Simulation summary

Compound  Case  Functional  Remark  Result
clean Si(100) surface with the p(2×2) buckled-dimer reconstruction  one impact of a neutral 25 eV Ne atom, normally incident, aimed 1.79 Å from a top-layer Si atom and 0.84 Å from one 1.4 Å deep, substrate temperature 0 K, depths relative to the highest substrate atom, negative above it  r²SCAN molecular dynamics  one trajectory, not a mean  distance from the projectile to its nearest atom (at 0.8 fs) 3.30 Å; distance from the projectile to its nearest atom (at 5.1 fs) 2.77 Å; distance from the projectile to its nearest atom (at 9.3 fs) 2.32 Å; distance from the projectile to its nearest atom (at 13.6 fs) 2.01 Å; distance from the projectile to its nearest atom (at 18.1 fs) 1.84 Å; distance from the projectile to its nearest atom (at 22.9 fs) 1.44 Å
F-bearing amorphous Al$_{2}$O$_{3}$, rearranged  one impact of a neutral 25 eV Ar atom, incident at 90° to the surface plane, undeflected path 1.32 Å from F and 1.45 Å from Al, respectively 0.7 Å above and 0.5 Å below the highest host atom, depth positive below that atom, target temperature 0 K  r²SCAN molecular dynamics  one trajectory, not a mean; a learned potential made the glass  distance from the projectile to its nearest atom (at 37 fs) 1.81 Å; distance from the projectile to its nearest atom (at 42.1 fs) 1.95 Å; distance from the projectile to its nearest atom (at 72.7 fs) 2.27 Å; distance from the projectile to its nearest atom (at 108.1 fs) 2.38 Å; distance from the projectile to its nearest atom (at 122.8 fs) 2.69 Å; distance from the projectile to its nearest atom (at 153.3 fs) 3.63 Å
rearranged a-Si$_{3}$N$_{4}$ + F + NH system  one impact of a neutral 5 eV O atom, normal incidence, b(H) = 1.77 Å and b(N) = 1.30 Å, with H 0.7 Å above the top and N at it, T$_{s}$ = 0 K, depth counted from the highest atom of the host, positive below  r²SCAN molecular dynamics  one trajectory, not a mean; a learned potential made the glass  distance from the projectile to its nearest atom (at 44.6 fs) 1.45 Å; distance from the projectile to its nearest atom (at 60.2 fs) 1.55 Å; distance from the projectile to its nearest atom (at 86.2 fs) 1.66 Å; distance from the projectile to its nearest atom (at 125.1 fs) 1.54 Å; distance from the projectile to its nearest atom (at 190.5 fs) 1.44 Å; distance from the projectile to its nearest atom (at 231.2 fs) 1.63 Å
α-quartz SiO$_{2}$(0001) with 9.7 geminal silanols per nm² after 6.3 OH per nm² were exchanged for Cl  one impact of a neutral 50 eV Ar atom, incident at 90° to the surface plane, undeflected path 1.52 Å from Cl and 1.33 Å from O, respectively 0.7 Å above and 2.2 Å below the highest host atom, depth positive below that atom, target temperature 0 K  r²SCAN molecular dynamics  one trajectory, not a mean  distance from the projectile to its nearest atom (at 27 fs) 2.08 Å; distance from the projectile to its nearest atom (at 31.9 fs) 2.12 Å; distance from the projectile to its nearest atom (at 41.8 fs) 1.65 Å; distance from the projectile to its nearest atom (at 49.9 fs) 2.10 Å; distance from the projectile to its nearest atom (at 104.9 fs) 2.25 Å; distance from the projectile to its nearest atom (at 278.9 fs) 2.56 Å
bare Mo(110) surface  one impact of a neutral 25 eV H atom, normally incident, aimed 0.87 Å from a top-layer Mo atom and 0.84 Å from one 2.1 Å deep, substrate temperature 0 K, depths relative to the highest substrate atom, negative above it  r²SCAN molecular dynamics  one trajectory, not a mean; leaves out the loss to the electrons, which may be larger  distance from the projectile to its nearest atom (at 0.1 fs) 2.85 Å; distance from the projectile to its nearest atom (at 1 fs) 2.25 Å; distance from the projectile to its nearest atom (at 1.9 fs) 1.69 Å; distance from the projectile to its nearest atom (at 2.8 fs) 1.20 Å; distance from the projectile to its nearest atom (at 3.8 fs) 1.08 Å; distance from the projectile to its nearest atom (at 4.7 fs) 1.48 Å
unpassivated a-InGaZnO$_{4}$  one impact of a neutral 15 eV Ar atom, normally incident, aimed 0.86 Å from O at depth 2.0 Å and 1.02 Å from Zn at depth 2.0 Å, substrate temperature 0 K, depths relative to the highest substrate atom, negative above it  r²SCAN molecular dynamics  one trajectory, not a mean; a learned potential made the glass  distance from the projectile to its nearest atom (at 1.3 fs) 3.87 Å; distance from the projectile to its nearest atom (at 8.9 fs) 3.24 Å; distance from the projectile to its nearest atom (at 16.6 fs) 2.63 Å; distance from the projectile to its nearest atom (at 24.4 fs) 2.08 Å; distance from the projectile to its nearest atom (at 34.2 fs) 1.66 Å; distance from the projectile to its nearest atom (at 38.6 fs) 1.72 Å
hydroxylated monoclinic HfO$_{2}$($\bar{1}$11) with 2.3 singly coordinated and 2.3 bridging OH per nm², after OH-for-F exchange at 4.6 per nm²  one impact of a neutral 25 eV Ar atom, polar angle 0°, aim 0.1 Å from highest Hf, trajectory clearing F at 0.6 Å above the top by 1.88 Å and Hf at 0.4 Å below the top by 0.10 Å, T$_{slab}$ = 0 K, depth origin at the host's highest atom, positive downward  r²SCAN molecular dynamics  one trajectory, not a mean  distance from the projectile to its nearest atom (at 1.2 fs) 3.94 Å; distance from the projectile to its nearest atom (at 7.1 fs) 3.39 Å; distance from the projectile to its nearest atom (at 13 fs) 2.87 Å; distance from the projectile to its nearest atom (at 18.9 fs) 2.43 Å; distance from the projectile to its nearest atom (at 24.9 fs) 1.84 Å; distance from the projectile to its nearest atom (at 30 fs) 1.56 Å
Si$_{0.5}$Ge$_{0.5}$(100)-2×1 passivated with one chlorine atom per dimer atom  one impact of a neutral 15 eV Ar atom, normally incident, offset 0.1 Å from the centre of the widest interatomic gap at the top, straight-line path 1.85 Å from one Ge 1.2 Å below the top and 0.23 Å from a second Ge 2.5 Å below the top, T$_{s}$ = 0 K, depth positive into the host from its highest atom, negative above  r²SCAN molecular dynamics  one trajectory, not a mean  distance from the projectile to its nearest atom (at 48.1 fs) 2.72 Å; distance from the projectile to its nearest atom (at 56.2 fs) 2.38 Å; distance from the projectile to its nearest atom (at 71.6 fs) 1.87 Å; distance from the projectile to its nearest atom (at 101.1 fs) 2.70 Å; distance from the projectile to its nearest atom (at 155.1 fs) 2.95 Å; distance from the projectile to its nearest atom (at 191.1 fs) 3.18 Å
adsorbate-free TiN(100)  one impact of a neutral 50 eV Ar atom, incident at 75° from the normal, on a line that passes 1.63 Å from N at the top and 1.45 Å from Ti 0.2 Å below the top, slab at 0 K, depths below the host's highest atom, negative above it  r²SCAN molecular dynamics  one trajectory, not a mean  distance from the projectile to its nearest atom (at 0.8 fs) 4.33 Å; distance from the projectile to its nearest atom (at 5 fs) 4.16 Å; distance from the projectile to its nearest atom (at 9.2 fs) 3.91 Å; distance from the projectile to its nearest atom (at 13.4 fs) 3.62 Å; distance from the projectile to its nearest atom (at 17.6 fs) 3.43 Å; distance from the projectile to its nearest atom (at 21.8 fs) 3.36 Å
ML WSe$_{2}$  one impact of a neutral 50 eV Ar atom, θ$_{i}$ = 0° from the normal, aim point 0.1 Å off the center of the widest top-layer gap, impact parameter b = 1.81 Å (top Se) and 1.94 Å (top Se), T$_{slab}$ = 0 K, depth = 0 at the topmost host atom, positive downward  r²SCAN molecular dynamics  one trajectory, not a mean  distance from the projectile to its nearest atom (at 0.8 fs) 3.87 Å; distance from the projectile to its nearest atom (at 5 fs) 3.31 Å; distance from the projectile to its nearest atom (at 9.2 fs) 2.79 Å; distance from the projectile to its nearest atom (at 13.5 fs) 2.34 Å; distance from the projectile to its nearest atom (at 18 fs) 2.02 Å; distance from the projectile to its nearest atom (at 19.9 fs) 1.94 Å
bare Ru(0001)  one impact of a neutral 25 eV Ar atom, incident along the normal, on a line that passes 1.49 Å from Ru at the top and 1.54 Å from Ru at the top, slab at 0 K, depths below the host's highest atom, negative above it  r²SCAN molecular dynamics  one trajectory, not a mean  distance from the projectile to its nearest atom (at 1.2 fs) 4.10 Å; distance from the projectile to its nearest atom (at 7.1 fs) 3.50 Å; distance from the projectile to its nearest atom (at 13 fs) 2.93 Å; distance from the projectile to its nearest atom (at 19 fs) 2.40 Å; distance from the projectile to its nearest atom (at 25.4 fs) 1.95 Å; distance from the projectile to its nearest atom (at 31.9 fs) 1.74 Å